DFT results

We ran r2SCAN+rVV10 on orthorhombic AlGaN2(010) [wurtzite (10-10)] with a tetragonal Ti5Se4(100) overlayer and found that its minimum interfacial distance is 2.03 Å and its interfacial dipole is -1.16 eV.

When rhombohedral RbNdO2(10-14) with a fcc Rh(100) overlayer is calculated with r2SCAN+rVV10 (remark: this method failed a lab check: work of separation), the work of interfacial separation is 1.24 J m-2.